With HSE06, we obtain for NiTlS in P2_1/c, no. 14 a theoretical minimum direct band gap of 0.62 eV, a bandgap calculated with spin–orbit coupling (SOC) of 0.29 eV and a theoretical minimum direct band gap with spin-orbit coupling of 0.56 eV.

Calculations on HfVSe4 in C2/m with r2SCAN+rVV10 yield an elastic stiffness C46 of -7.2 GPa.